First-principles data

At the HSE06 on r2SCAN geometries level, a Ga atom (bonded to 4 O; 2.99 Å from the defect) at interstitial H (charge -1; as a hydroxyl; nearest metals Ga at 2.3 Å, Zn at 2.6 Å, Ga at 2.7 Å, Ga at 3.0 Å and In at 3.6 Å) in reduced-density amorphous InGaZnO$_{4}$ (ρ = 5.24 g cm⁻³) (remark: such values missed their lab check; a learned potential made the glass; metals trap two of the electrons, and in HSE06 such forms are almost never as stable as charge +1) shows a C_Q(⁷¹Ga) of 13.9 MHz. At the HSE06 on r2SCAN geometries level, a Ga atom (bonded to 4 O at 1.82 to 1.89 Å) in amorphous phase of In-Ga-Zn-O with 2:2:1 cation stoichiometry (defect-free, melt-quenched sample 3) (remark: such values missed their lab check; a learned potential made the glass) shows a C_Q(⁷¹Ga) of 12.3 MHz. According to r2SCAN, a Ga atom (bonded to 4 O; 2.43 Å from the defect) at interstitial H (charge -1; as H on metal; nearest metals Ga at 1.6 Å, Ga at 2.4 Å, Ga at 2.7 Å, Ga at 2.8 Å and Zn at 3.4 Å) in amorphous phase of In-Ga-Zn-O with 1:2:1 cation stoichiometry (remark: such values missed their lab check; a learned potential made the glass; usually not the lowest form at this charge) has a C_Q(⁷¹Ga) of 20.3 MHz and an asymmetry η$_{Q}$ of the quadrupole coupling tensor of 0.44. At the r2SCAN level, a Ga atom (bonded to 5 O; 3.97 Å from the defect) at an O vacancy (charge 0; the missing O was bonded to 2 Ga and 2 Zn; nearest metals Ga at 1.5 Å, Ga at 1.7 Å, Zn at 2.5 Å, Zn at 2.6 Å and Ga at 3.3 Å) in amorphous Ga-Zn oxide (Ga:Zn = 5:1) (remark: such values missed their lab check; a learned potential made the glass) shows a C_Q(⁷¹Ga) of 10.5 MHz and an asymmetry η$_{Q}$ of the quadrupole coupling tensor of 0.28. At the LAK on r2SCAN geometries level, a Ga atom (bonded to 4 O; to 5 O without the defect; 2.05 Å from the defect) at an O vacancy (charge +2; the missing O was bonded to 1 In, 1 Ga and 2 Zn; nearest metals Zn at 2.0 Å, Ga at 2.1 Å, In at 2.3 Å, Zn at 2.8 Å and Zn at 3.0 Å) in amorphous In-Ga-Zn oxide (In:Ga:Zn = 5:1:6) (remark: such values missed their lab check; a learned potential made the glass) shows a C_Q(⁷¹Ga) of 27.1 MHz. At the HSE06 on r2SCAN geometries level, a Ga atom (bonded to 4 O; 3.51 Å from the defect) at interstitial H (charge +1; as a hydroxyl; nearest metals Ga at 2.4 Å, Ga at 2.5 Å, Ga at 2.8 Å, Ga at 3.3 Å and Ga at 3.3 Å) in Ga$_{2}$O$_{3}$ with an amorphous structure (remark: such values missed their lab check; a learned potential made the glass; includes a lasting rearrangement of the glass) shows a C_Q(⁷¹Ga) of -19.5 MHz. At the r2SCAN level, a Ga atom (bonded to 4 O; 2.80 Å from the defect) at interstitial H (charge -1; as a hydroxyl; nearest metals Ga at 2.3 Å, Zn at 2.5 Å, Ga at 2.8 Å, Zn at 2.8 Å and Ga at 2.9 Å) in amorphous In-Ga-Zn oxide (In:Ga:Zn = 1:3:2) (remark: such values missed their lab check; a learned potential made the glass; metals trap two of the electrons, and in HSE06 such forms are almost never as stable as charge +1; the sign means little, as η is near 1) shows a C_Q(⁷¹Ga) of 22.3 MHz and an asymmetry η$_{Q}$ of the quadrupole coupling tensor of 0.90. At the r2SCAN level, a Ga atom (bonded to 4 O and 1 H; to 5 O without the defect; 1.97 Å from the defect) at an O vacancy holding one H (charge +1; as H on metal; the missing O was bonded to 3 Ga; nearest metals Ga at 1.8 Å, Ga at 2.0 Å, Ga at 2.2 Å, Ga at 3.1 Å and Zn at 3.1 Å) in amorphous phase of In-Ga-Zn-O with 1:4:1 cation stoichiometry (remark: such values missed their lab check; a learned potential made the glass) shows a C_Q(⁷¹Ga) of 19.7 MHz and an asymmetry η$_{Q}$ of the quadrupole coupling tensor of 0.80.